DFT results

HSE06 run on BaAs2 [Pc, No. 7], (001) surface plane, Ba termination above BaAs, from the bulk band edges finished: ionisation energy = 3.40 eV
HSE06 run on Ba4Ga2O7 [P21/c, No. 14], O vacancy (V_O), Wyck. 4e, frac. coords [0.01, 0.66, 0.18] (remark: further charges may be stable) finished: transition level (+2/0) above Ev = 3.18 eV, transition level (+2/0) below Ec = 1.86 eV
HSE06 run on BaV8O21 [P-1, No. 2], Ni substituting for vanadium (Ni_V), on the 2i (0.46, 0.18, 0.08) site (remark: further charges may be stable) finished: triple donor level (+3/+2) above Ev = 1.12 eV, triple donor level (+3/+2) below Ec = 1.30 eV, double donor level (+2/+1) above Ev = 1.30 eV, double donor level (+2/+1) below Ec = 1.11 eV, transition level (+1/-1) above Ev = 1.45 eV, transition level (+1/-1) below Ec = 0.96 eV
r2SCAN+rVV10 with HSE06 band edges run on AgMg2InTe4 [I-42m], Ag vacancy (remark: further charges may be stable) finished: no. of unpaired e⁻ (charge 0) = 1, no. of unpaired e⁻ (charge -1) = 0.00
PBE0 run on AlN, vacancy–S complex (V_N–S_N) finished: Eb (energy released on pairing) for S_N^+1 + V_N^+2 -> (S_N–V_N)^+3 = -0.85 eV, Eb (energy released on pairing) for S_N^+1 + V_N^+1 -> (S_N–V_N)^+2 = -0.35 eV, Eb (energy released on pairing) for S_N^+1 + V_N^0 -> (S_N–V_N)^+1 = 0.49 eV, Eb (energy released on pairing) for S_N^+1 + V_N^-1 -> (S_N–V_N)^0 = 1.22 eV, Eb (energy released on pairing) for S_N^0 + V_N^-1 -> (S_N–V_N)^-1 = 1.67 eV, Eb (energy released on pairing) for S_N^0 + V_N^-2 -> (S_N–V_N)^-2 = 1.69 eV
RPA+ on HSE06's orbitals run on YOF, migration of the Li interstitial, rhombohedral, 1+ charge state (remark: The lowest form's or the saddle's largest moves, in the smaller cell and then in HSE06, add up to over 0.8 Å, so HSE06's value is less sure; this method missed its lab check) finished: Em in the (0 0 1) plane = 2.00 eV
r2SCAN with HSE06 band edges run on Ba5SrO6 [C2/m], Li on Sr's site, in the growth that favours it most finished: formation energy ΔEf with the Fermi level at the center of the bandgap = 0.64 eV
r2SCAN run on Pd2Be [I4/mmm, No. 139], (101) surface plane, Pd termination above Be finished: tensile surface stress τ averaged over in-plane directions = 1.5 N/m
r2SCAN+rVV10 with HSE06 band edges run on Cs2LiScCl6 [R-3m, No. 166], Cl self-interstitial (Cl_i), under the most favorable growth conditions for the defect finished: formation energy at the VBM for charge state +1 = 0.63 eV, formation energy at the VBM for charge state 0 = 2.78 eV, formation energy at the VBM for charge state -1 = 4.72 eV
r2SCAN run on κ-Co3AlC [Pm-3m, No. 221] finished: net spin moment = 0.57 μ_B/atom
r2SCAN+rVV10 run on GeSb2Se4 [R-3m], (10-110) surface, ending in Se over Sb finished: E_surf = 0.30 J/m2
r2SCAN with HSE06 band edges run on InF3 [R-3c, No. 167], F vacancy (V_F) finished: full width at half maximum of the emission band at room temperature for hole capture at charge -1 = 0.78 eV
r2SCAN run on GaTi2V2Se8 [Imm2, No. 44], (110) surface plane, 4 Se termination above TiV, from the bulk band edges finished: ionisation energy = 5.45 eV
HSE06 run on CaY2ZrO6 [R3, No. 146], Al substituting for Zr (Al_Zr) finished: acceptor level (0/-1) above Ev = 1.23 eV, acceptor level (0/-1) below Ec = 5.00 eV
r2SCAN run on Ga0.733Ru0.267P [F-43m], random alloy finished: atomic volume = 19.6 Å³/atom
r2SCAN with HSE06 band edges run on Li2(OH)I [Pnma, No. 62], F substituting for O (F_O) finished: transition level (+1/-1) above Ev = 2.77 eV, transition level (+1/-1) below Ec = 2.69 eV